rutile SnO2 in P4_2/mnm, point defect W(Sn), net magnetization 0 μB (q = +2), 1 μB (q = +1) / DD-r²SCAN (remark: such values missed their lab check) / emission width at 0 K (hole capture at charge +1) 0.51 eV
hexagonal GaN, v(Ga)-B(Ga) complex, net magnetization 2 μB (q = +1), 3 μB (q = 0) / r²SCAN (remark: the same atoms are lower as another defect; may be a broken-symmetry spin state; the spin is unsure; such values missed their lab check) / emission width at 0 K (electron capture at charge +1) 0.32 eV